Simulation summary

(100)-oriented CaCuSn surface (P4/nmm), 4.4 Å thick film; SOGGA; calculated band gap: 0.00 eV
(11-20)-oriented LaAuGe surface (P-6m2), 4.4 Å thick film; DFT-HSE06; calculated band gap: 0.00 eV
Ba3Ga2, (110) film, about 12 Å thick, with Sr for the outermost Ba; DFT-HSE06; calculated band gap: 0.00 eV
(100)-oriented CSi7 surface (C2/m), 7.5 Å thick film; DFT-r2SCAN; calculated band gap: 0.00 eV